Calculated properties

Crystal & Case & Functional & Remark & Result \\
\hline
the reaction acac* → CH3C(O)CHC(CH2)O* + H* on Al-terminated θ-CuAl2(001) & acac: acetylacetonate & optB88-vdW//rev-vdW-DF2 & not checked against measurements; the surface itself rearranges & reaction energy (each species adsorbed separately) -0.07 eV \\
HNEt2 adsorbed on bare W(110) & coverage 0.88 × 10¹⁴ cm⁻², molecular state & vdW-DF2 & the same calculation in r2SCAN+rVV10 missed its lab check & adsorption energy (negative if bound) -1.00 eV \\
clean Al(110) surface after uptake of 1.1 H atoms/nm² & removal of one surface atom as AlH(g), periodic surface cell, 0.90 nm² in area & RPBE//r²SCAN+rVV10 & not checked against measurements; an upper bound & removal energy (at the easiest site found, with any ligands taken from the surface) 2.46 eV \\
amorphous HfO₂ with 6.7×10¹⁴ OH/cm² & reaction O-Hf(NMe2)3* + H2O → O-Hf(NMe2)2(OH)* + HNMe2 (co-reactant's ligand exchange; following O-H* + Hf(NMe2)4 → O-Hf(NMe2)3* + HNMe2; the grafted Hf is bonded to one O and one OH of the surface), slab model with a 1.19 nm² lateral cell & r²SCAN+rVV10 & one patch of a glass that a learned potential made & zero-point correction to the activation barrier (from the adsorbed state) -0.11 eV; zero-point correction to the transition-state energy (relative to the separated reactants) -0.01 eV; zero-point correction to the adsorption energy before reaction 0.11 eV; zero-point correction to the reaction energy (from the separated reactants to the separated products) 0.08 eV \\
reaction Mo((CH3)3CN)2(N(CH3)2)2* → Mo((CH3)3CN)2(N(CH3)2)* + N(CH3)2* on Mo(110) precovered with 4.6 H per nm² & slab area 1.75 × 10⁻¹⁴ cm² per cell & r²SCAN+rVV10//rev-vdW-DF2 & the same calculation in rev-vdW-DF2 missed its lab check on clean surfaces' barriers & activation barrier from the adsorbed reactant 0.72 eV; energy of the transition state relative to the gas-phase reactant -4.52 eV; energy of the transition state less that on the clean surface, both relative to the gas 0.02 eV \\
RuO₄ adsorbed on Ru(0001)-(2×2)-O with 0.25 ML O in hcp hollows & coverage 0.99 per nm², reacted: split into RuO2 (on Ru) and 2 × O (on Ru), 2 Ru-O bonds opened & rev-vdW-DF2 & not checked against measurements; other products may be lower & reactive adsorption energy from the gas (negative if exothermic) -4.15 eV \\
amorphous indium-zinc oxide (1:1 In:Zn) & Zn atom (neighbours O at 1.95, 1.99, 2.04 and 2.09 Å; nearest metal Zn at 2.80 Å; 2.08 Å from the defect) at an O vacancy (charge +1; the missing O was bonded to 2 In and 1 Zn; nearest metals In at 2.0 Å, Zn at 2.1 Å, In at 2.2 Å, In at 3.1 Å and In at 3.3 Å) & r²SCAN & a learned potential made the glass; it may ionize in a larger cell; this form is never the stable one in HSE06 & net s spin on the atom (in its PAW sphere) 0.004 electrons; net p spin on the atom (in its PAW sphere) 0.006 electrons; net d spin on the atom (in its PAW sphere) 0.006 electrons \\
amorphous InGaZnO4 & Ga atom (with a share of the trapped electrons; neighbours O at 1.94, 1.95 and 1.97 Å; nearest metal Zn at 2.44 Å; 1.47 Å from the defect) at an O vacancy holding one H (charge -1; as H on metal; the missing O was bonded to 3 In and 1 Ga; nearest metals Ga at 1.5 Å, Zn at 1.9 Å, Ga at 2.2 Å, Zn at 3.2 Å and Ga at 3.3 Å) & LAK ΔSCF on r²SCAN geometries & not checked against measurements; a learned potential made the glass; metals trap two of the electrons, and in HSE06 such forms are almost never as stable as charge +1; without the cell's charged background, about 0.2 eV higher per unit of positive charge & core-level Ga 2p binding-energy shift (relative to its element's mean in the defect-free film) -0.26 eV \\